Q: What does r2SCAN+rVV10 shifted to the HSE06 gap give for KHgSbS₃ (space group C2/c, monoclinic)?
A: The refractive index at long wavelengths is 2.47, the electronic permittivity is 6.12, the refractive index at 589 nm is 2.68, the birefringence at long wavelengths is 0.145, the birefringence at 589 nm is 0.140 and the Abbe number is 8.0.

Task: estimate the HSE06 result for Cu₂GeF₈ (space group C2/m, monoclinic).
Answer: calculated band gap 5.00 eV

Task: estimate the HSE06 result for TlInBrCl (space group R3m, rhombohedral).
Answer: calculated least direct gap 2.33 eV, calculated band gap with spin-orbit coupling 2.06 eV and calculated least direct gap with spin-orbit coupling 2.22 eV

Task: estimate the r2SCAN+rVV10 result for PtO₂N₂ (space group R-3m, rhombohedral).
Answer: distance to the next valence band 1.13 eV